Simulation summary

| Crystal | Space group | System | Functional | Remark | Surface energy [J/m²] | measured |
|---|---|---|---|---|---|---|
| AuCu3-type ScIn3 | Pm-3m | (111) surface, 7.7 Å film | PW91 | doubtful: it includes the strain energy of another functional's geometry | 0.60 | - |
| TaAg3(111) | Pm-3m, #221 | 9.6 Å film | PBEsol | doubtful: it includes the strain energy of another functional's geometry | 1.24 | - |
| bcc Fe | Im-3m | (110) surface, 9.9 Å film | EAM (force field) | - | 1.65 | Fe (Im-3m): mean surface energy 1.95 J/m² (in ultra high vacuum or helium) |
| L10 NiFe | P4/mmm | (110) surface, 7.1 Å film | PBEsol | doubtful: it includes the strain energy of another functional's geometry | 2.78 | - |
| In2AuSb3(010) | Imm2, #44 | 7.0 Å film | PBE | doubtful: it includes the strain energy of another functional's geometry | 0.42 | - |
| V2SbTeS(010) | P2_1/m, #11 | 8.3 Å film | MACE-MPA-0 (machine-learned potential) | - | 0.55 | - |
| Ni (nickel) | - | (001)-oriented surface, 7.0 Å film | PBE | - | 2.22 | Ni (Fm-3m): mean surface energy 2.28 J/m² (crystal-vapor) |
| YSc2N3(010) | Immm, #71 | 4.7 Å film | PET-MAD-S 1.6 (machine-learned potential) | - | 1.16 | - |
| tetragonal rutile tin dioxide(100) | - | 12.1 Å film | PBEsol | doubtful: it includes the strain energy of another functional's geometry | 1.31 | - |
| L10 iron palladium(110) | - | 5.7 Å film | PBEsol | - | 2.18 | - |
| In2GaAs3(100) | Imm2, #44 | 8.4 Å film | PBE+D3 | doubtful: it includes the strain energy of another functional's geometry | 0.63 | - |
| InGaSeTe(100) | C2, #5 | 4.2 Å film | LDA | doubtful: it includes the strain energy of another functional's geometry | 0.27 | - |
| LaIrSi-type BaPtAs(001) | - | 13.4 Å film | PET-OMAD-S (machine-learned potential) | - | 0.75 | - |
| Ni2PAs(010) | C2/m, #12 | 3.5 Å film | RPBE | doubtful: it includes the strain energy of another functional's geometry | 0.55 | - |
| Y2ScAlO6(11-20) | P-6m2, #187 | 3.5 Å film | WC | doubtful: it includes the strain energy of another functional's geometry | 1.15 | - |
| wurtzite AlN | P63mc | (10-10) surface, 10.8 Å film | PET-OMat-S (machine-learned potential) | - | 2.16 | - |
| B2 nickel monoaluminide(110) | Pm-3m, #221 | 12.1 Å film | PBE | doubtful: it includes the strain energy of another functional's geometry | 1.53 | - |
| monteponite (cadmium oxide) | - | (001)-oriented surface, 4.7 Å film | r2SCAN | - | 0.77 | CdO (Fm-3m): mean surface energy 0.5 J/m² (rough surface enthalpy from heat of dissolution of powder, heat of solution calorimetry) |
| InC | P63/mmc | (0001) surface, 5.0 Å film | WC | - | 0.54 | - |
| CoNiSi4(11-20) | R-3m, #166 | 7.5 Å film | PBE | doubtful: it includes the strain energy of another functional's geometry | 1.43 | - |
| hexagonal molybdenum phosphide(11-20) | - | 4.8 Å film | PBE | doubtful: it includes the strain energy of another functional's geometry | 2.33 | - |
| SrFe2As2 (Sr-122) | I4/mmm, #139 | (101)-oriented surface, 3.7 Å film | r2SCAN | doubtful: it includes the strain energy of another functional's geometry | 1.22 | - |
| Na2AgIn3S6 | C2/m | (010) surface, 11.3 Å film | PBEsol | - | 0.50 | - |
| FeB-type titanium monosilicide(010) | Pnma, #62 | 7.3 Å film | PBE | - | 1.91 | - |